Computed values

r2SCAN meta-GGA predicts that Ni substituting for Ba (Ni_{Ba}) in tetragonal TiBaO3 (space group P4mm) (remark: the perfect host is probably unstable at 0 K) has a Bader charge of the Ni atom in charge state +2 of 1.42 e, a Bader charge of the Ni atom in charge state +1 of 1.33 e and a Bader charge of the Ni atom in charge state -1 of 0.79 e.
r2SCAN meta-GGA gives substitutional Ni (Ni_{Si}) in diamond cubic Si (space group Fd-3m) (remark: may be far off, from a poor partition) a Bader charge of the Ni atom in charge state 0 of -0.63 e and a Bader charge of the Ni atom in charge state -1 of -0.67 e.